With r²SCAN, we obtain for polar orthorhombic (Pca21) HfO2 with Zn on 9.38% of the cation sites and compensating vacancies on 4.69% of the O sites (stress-free, one quasi-random Hf29Zn3O61 cell) (remark: not checked against measurements) a Hill bulk modulus of 199 GPa and a Hill shear modulus of 91 GPa. Calculations on monoclinic (P21/c) ZrO2 with Y on 12.5% of the cation sites, Ge on 6.25% of the cation sites and compensating vacancies on 3.12% of the O sites (stress-free, one quasi-random Zr26Y4Ge2O62 cell) with r2SCAN+rVV10 (remark: not checked against measurements) yield a Hill bulk modulus of 188 GPa and a Hill shear modulus of 79 GPa. With r2SCAN+rVV10, we obtain for monoclinic (P21/c) Hf0.5Zr0.5O2 with Ho on 6.25% of the cation sites and compensating vacancies on 1.56% of the O sites (stress-free, one quasi-random Hf15Zr15Ho2O63 cell) (remark: not checked against measurements) a Hill bulk modulus of 191 GPa and a Hill shear modulus of 92 GPa. Calculations on polar Pca2₁ ZrO₂ containing Sb on 18.8% of cation sites together with compensating O-site vacancies on 4.69% of O sites (zero pressure, one Zr₂₆Sb₆O₆₁ SQS) with r²SCAN (remark: not checked against measurements; uncertain, as one strain is very soft) yield a Hill bulk modulus of 149 GPa and a Hill shear modulus of 76 GPa. Calculations on polar orthorhombic (Pca21) HfO₂ with 25% Zr on the cation sites, the dopants filling adjacent cation planes in turn, normal to the a axis (no applied stress or strain, modeled with a Hf₂₄Zr₈O₆₄ cell) with r2SCAN+rVV10 (remark: not checked against measurements) yield a Hill bulk modulus of 225 GPa and a Hill shear modulus of 119 GPa. With r2SCAN+rVV10, we obtain for Be-doped monoclinic HfO₂ (P21/c) with Be on 3.12% of cation sites and charge-compensating vacancies on 1.56% of O sites (zero pressure, one Hf₃₁BeO₆₃ SQS) (remark: not checked against measurements) a Hill bulk modulus of 195 GPa and a Hill shear modulus of 99 GPa. With PBEsol, we obtain for polar o-phase ZrO₂ with Ce replacing 6.25% of the cations plane by plane, in adjacent cation planes normal to its b axis (no applied stress or strain, modeled with a Zr₃₀Ce₂O₆₄ cell) (remark: not checked against measurements) a Hill bulk modulus of 205 GPa and a Hill shear modulus of 99 GPa. Calculations on tetragonal (P42/nmc) Hf₀.₅Zr₀.₅O₂:Zn with Zn at a cation-site fraction of 3.12% and compensating V_O at an O-site fraction of 1.56% (zero pressure, one Zr₁₆Hf₁₅ZnO₆₃ SQS) with r2SCAN+rVV10 (remark: not checked against measurements) yield a Hill bulk modulus of 169 GPa and a Hill shear modulus of 56 GPa. Calculations on Pca2₁ ZrO₂ with Al on 12.5% and Ta on 12.5% of the cation sites (zero pressure, one Zr₂₄Al₄Ta₄O₆₄ SQS) with PBEsol (remark: not checked against measurements; uncertain, as one strain is very soft) yield a Hill bulk modulus of 151 GPa and a Hill shear modulus of 78 GPa. With r²SCAN, we obtain for Pca2₁ Hf₀.₅Zr₀.₅O₂ with Sc on 6.25% and W on 3.12% of the cation sites (zero pressure, one Zr₁₅Hf₁₄Sc₂WO₆₄ SQS) (remark: not checked against measurements) a Hill bulk modulus of 199 GPa and a Hill shear modulus of 108 GPa. Calculations on substoichiometric polar Pca2_1 Hf₀.₇₅Zr₀.₂₅O₂ with uncompensated oxygen vacancies occupying 4.69% of the O sublattice (zero pressure, one Hf₂₄Zr₈O₆₁ SQS) with r2SCAN+rVV10 (remark: not checked against measurements) yield a Hill bulk modulus of 214 GPa and a Hill shear modulus of 111 GPa. With r2SCAN+rVV10, we obtain for m-Hf₀.₅Zr₀.₅O₂ (P21/c) (zero pressure, one Hf₁₆Zr₁₆O₆₄ SQS) (remark: not checked against measurements) a Hill bulk modulus of 180 GPa and a Hill shear modulus of 99 GPa. With r2SCAN+rVV10, we obtain for tetragonal (P42/nmc) Hf₀.₅Zr₀.₅O₂ co-doped with Al on 12.5% and Si on 6.25% of the cation sites, with compensating vacancies on 3.12% of the O sites (zero pressure, one Hf₁₃Zr₁₃Al₄Si₂O₆₂ SQS) (remark: not checked against measurements; the tetragonal cell is distorted, and is tetragonal only on average) a Hill bulk modulus of 165 GPa and a Hill shear modulus of 55 GPa. Calculations on tetragonal (P42/nmc) HfO₂:Dy with Dy at a cation-site fraction of 6.25% and compensating V_O at an O-site fraction of 1.56% (zero pressure, one Hf₃₀Dy₂O₆₃ SQS) with r2SCAN+rVV10 (remark: not checked against measurements) yield a Hill bulk modulus of 203 GPa and a Hill shear modulus of 62 GPa. Calculations on ZrO₂ in the polar orthorhombic Pca2_1 structure with Gd replacing 12.5% and Si replacing 6.25% of the cations, charge-balanced by vacancies on 3.12% of the O sites (zero pressure, one Zr₂₆Gd₄Si₂O₆₂ SQS) with r2SCAN+rVV10 (remark: not checked against measurements; the polar phase is strongly distorted) yield a Hill bulk modulus of 185 GPa and a Hill shear modulus of 79 GPa. Calculations on polar Pca2₁ HfO₂ containing Ga on 18.8% of cation sites together with compensating O-site vacancies on 4.69% of O sites (zero pressure, one Hf₂₆Ga₆O₆₁ SQS) with HSE06 (remark: not checked against measurements) yield a Hill bulk modulus of 162 GPa and a Hill shear modulus of 82 GPa. With HSE06, we obtain for V-doped polar orthorhombic (Pca2_1) HfO₂ with V on 12.5% of the cation sites and compensating vacancies on 3.12% of the cation sites (zero pressure, one Hf₂₇V₄O₆₄ SQS) (remark: not checked against measurements) a Hill bulk modulus of 103 GPa and a Hill shear modulus of 73 GPa. With r²SCAN, we obtain for polar orthorhombic (Pca21) Hf0.5Zr0.5O2 with Sr on 9.38% of the cation sites and compensating vacancies on 4.69% of the O sites (stress-free, one quasi-random Zr15Hf14Sr3O61 cell) (remark: not checked against measurements) a Hill bulk modulus of 186 GPa and a Hill shear modulus of 81 GPa. With r2SCAN+rVV10, we obtain for Hf₀.₅Zr₀.₅O₂ in the polar orthorhombic Pca2_1 structure with Ga replacing 6.25% and Sc replacing 6.25% of the cations, charge-balanced by vacancies on 3.12% of the O sites (zero pressure, one Hf₁₄Zr₁₄Ga₂Sc₂O₆₂ SQS) (remark: not checked against measurements; a more distorted form of the stress-free polar phase is lower) a Hill bulk modulus of 192 GPa and a Hill shear modulus of 90 GPa. With r²SCAN, we obtain for polar Pca2₁ HfO₂ containing Fe on 18.8% of cation sites together with compensating O-site vacancies on 4.69% of O sites (zero pressure, one Hf₂₆Fe₆O₆₁ SQS) (remark: not checked against measurements) a Hill bulk modulus of 167 GPa and a Hill shear modulus of 82 GPa. With r²SCAN, we obtain for Hf₀.₅Zr₀.₅O₂ in the polar orthorhombic Pca2_1 structure with La replacing 6.25% and Ge replacing 3.12% of the cations, charge-balanced by vacancies on 1.56% of the O sites (zero pressure, one Zr₁₅Hf₁₄La₂GeO₆₃ SQS) (remark: not checked against measurements) a Hill bulk modulus of 193 GPa and a Hill shear modulus of 92 GPa. Calculations on polar Pca2₁ ZrO₂ containing Cr on 12.5% of cation sites together with compensating O-site vacancies on 3.12% of O sites (zero pressure, one Zr₂₈Cr₄O₆₂ SQS) with LDA (remark: not checked against measurements) yield a Hill bulk modulus of 217 GPa and a Hill shear modulus of 89 GPa. With r2SCAN+rVV10, we obtain for tetragonal (P42/nmc) ZrO₂:Tm with Tm at a cation-site fraction of 12.5% and compensating V_O at an O-site fraction of 3.12% (zero pressure, one Zr₂₈Tm₄O₆₂ SQS) (remark: not checked against measurements) a Hill bulk modulus of 190 GPa and a Hill shear modulus of 76 GPa. Calculations on orthorhombic Pca2_1 HfO₂:Ce with Ce on 12.5% of cation sites and the dopants put into adjacent cation planes in turn, the planes normal to the polar phase's c axis (no applied stress or strain, modeled with a Hf₂₈Ce₄O₆₄ cell) with r2SCAN+rVV10 (remark: not checked against measurements) yield a Hill bulk modulus of 221 GPa and a Hill shear modulus of 109 GPa. Calculations on HfO₂ in the polar orthorhombic Pca2_1 structure with Al replacing 6.25% and Ti replacing 3.12% of the cations, charge-balanced by vacancies on 1.56% of the O sites (zero pressure, one Hf₂₉Al₂TiO₆₃ SQS) with r²SCAN (remark: not checked against measurements; uncertain, as one strain is very soft) yield a Hill bulk modulus of 181 GPa and a Hill shear modulus of 83 GPa. With r2SCAN+rVV10, we obtain for ZrO₂ in the polar orthorhombic Pca2_1 structure with Al replacing 6.25% and Y replacing 6.25% of the cations, charge-balanced by vacancies on 3.12% of the O sites (zero pressure, one Zr₂₈Al₂Y₂O₆₂ SQS) (remark: not checked against measurements; a more distorted form of the stress-free polar phase is lower) a Hill bulk modulus of 189 GPa and a Hill shear modulus of 85 GPa. With r²SCAN, we obtain for polar Pca2₁ Hf₀.₅Zr₀.₅O₂ containing Dy on 12.5% of cation sites together with compensating O-site vacancies on 3.12% of O sites (zero pressure, one Hf₁₄Zr₁₄Dy₄O₆₂ SQS) (remark: not checked against measurements) a Hill bulk modulus of 201 GPa and a Hill shear modulus of 88 GPa. Calculations on Pca2₁ HfO₂ with Al on 3.12% and Nb on 3.12% of the cation sites (zero pressure, one Hf₃₀AlNbO₆₄ SQS) with PBEsol (remark: not checked against measurements) yield a Hill bulk modulus of 211 GPa and a Hill shear modulus of 109 GPa. With r2SCAN+rVV10, we obtain for the tetragonal polymorph of Hf₀.₅Zr₀.₅O₂ (P42/nmc) with cerium replacing 37.5% of the host cations (zero pressure, one Ce₁₂Hf₁₀Zr₁₀O₆₄ SQS) (remark: not checked against measurements; the tetragonal cell is distorted, and is tetragonal only on average) a Hill bulk modulus of 149 GPa and a Hill shear modulus of 55 GPa. With r²SCAN, we obtain for polar Pca2₁ ZrO₂ containing Pb on 9.38% of cation sites together with compensating O-site vacancies on 4.69% of O sites (zero pressure, one Zr₂₉Pb₃O₆₁ SQS) (remark: not checked against measurements) a Hill bulk modulus of 154 GPa and a Hill shear modulus of 80 GPa. Calculations on Hf₀.₅Zr₀.₅O₂ in the polar orthorhombic Pca2_1 structure with Y replacing 3.12% and Gd replacing 3.12% of the cations, charge-balanced by vacancies on 1.56% of the O sites (zero pressure, one Hf₁₅Zr₁₅YGdO₆₃ SQS) with PBEsol (remark: not checked against measurements) yield a Hill bulk modulus of 206 GPa and a Hill shear modulus of 99 GPa. Calculations on polar Pca2₁ ZrO₂ containing Dy on 12.5% of cation sites together with compensating O-site vacancies on 3.12% of O sites (zero pressure, one Zr₂₈Dy₄O₆₂ SQS) with HSE06 (remark: not checked against measurements; a more distorted form of the stress-free polar phase is lower) yield a Hill bulk modulus of 201 GPa and a Hill shear modulus of 90 GPa.